First-principles data

formula & space group & theory & result \\
\hline
Cs3Rb2AtO6 & C2/m & r2SCAN meta-GGA & electron mass (at 15° from c) 0.69 m_e; electron mass (at 15° from the normal to the bc plane) 0.80 m_e; electron mass (along b) 0.89 m_e \\
BiNbSe & C2/m & r2SCAN meta-GGA & bulk modulus 63 GPa \\
YbPdAuSi$_{2}$ & I-4m2 & r2SCAN meta-GGA & electrons per atom (filled shells, Au 5d) 9.5; band centre from the Fermi level (filled shells, Au 5d) -5.78 eV; electrons per atom (filled shells, Si 3p) 3.0; band centre from the Fermi level (filled shells, Si 3p) -3.82 eV \\
dysprosium platinum boride (DyPt3B) & P4mm & r2SCAN meta-GGA & mean Bader basin volume (Dy) 14.4 Å³; mean Bader basin volume (Pt) 19.3 Å³; mean Bader basin volume (B) 6.5 Å³ \\
Sr2Ca3Si4 & P21/c & r2SCAN meta-GGA & resistivity times mean free path along worst axis 65.4 ×10⁻¹⁶ Ω m²; spin polarisation of current 4 % \\
K2PdBr4 & P4/mmm & r²SCAN+rVV10 & gap slope with pressure -96.4 meV/GPa; computed gap slope with log volume 1.44 eV; computed least direct gap slope with log volume 1.34 eV; hydrostatic bulk modulus 14.9 GPa \\
Ag2PbSnCl6 & R3 & r²SCAN+rVV10 & nearest neighbours (Ag–Cl) 2.60 Å; nearest neighbours (Sn–Cl) 2.72 Å; nearest neighbours (Pb–Cl) 2.82 Å \\
Rh5Pt3 & P4/mmm & r2SCAN meta-GGA & volume 14 Å³/atom \\